{"formula": "Tl2Hf2O5", "sg": "P-1, No. 2", "xc": "DFT-r2SCAN", "G [GPa]": 27, "modulus of elasticity in tension [GPa]": 69}